Computed values

We ran PET-OMat-S (machine-learned potential) on GaIrRuMg (space group F-43m, cubic) and found that its longitudinal speed of sound in a polycrystal is 4.973 km/s, its transverse speed of sound in a polycrystal is 2.600 km/s and its elastic Debye temperature is 355.6 K.
When AlGaO3 (space group P21/m, monoclinic) is calculated with GGA-PBEsol, the volume is 10.8 Å³ per atom.
When In5As2Sb3 (space group Imm2, orthorhombic) (-4.5% biaxial strain in the (001) plane) is calculated with PET-OMat-S (machine-learned potential), the energy relative to the unstrained cell is 25.34 meV/atom and the mean in-plane stress, positive in tension is -2.833 GPa.
When KB2TaO6 (space group R-3) is calculated with r²SCAN, the lowest optical phonon at the zone centre (negative if imaginary) is 117.1 cm⁻¹, the mean electronic relative permittivity is 3.171, the long-wavelength refractive index (mean over directions) is 1.781 and the birefringence (extraordinary less ordinary index) is -0.261.
When Ba2N2I (space group C2/c, monoclinic) is calculated with GGA-PBEsol, the density of states within about 0.2 eV of the Fermi level is 0.449 states/eV per atom.
We ran r2SCAN+rVV10 on Cd2BeTe3 (space group P3m1, trigonal) (on the lattice of BeZn2Te3) and found that its theoretical smallest direct gap is 2.163 eV.
We ran HSE on BiVO5 (space group C2/c, monoclinic) and found that its theoretical band gap is 2.22 eV.
When PdRuTi4 (space group P4/mmm, tetragonal) (-3% biaxial strain in the (001) plane) is calculated with GGA-PBEsol, the lowest optical phonon at the zone centre (negative if imaginary) is 103.6 cm⁻¹.